crystal & case & method & remark & mean N Bader charge [e] & mean Si Bader charge [e] & mean W Bader charge [e] \\
\hline
W$_{50}$Si$_{20}$N$_{30}$, amorphous phase & spin-degenerate calculation & r²SCAN & a learned potential made the glass & -1.60 & 0.22 & 0.87 \\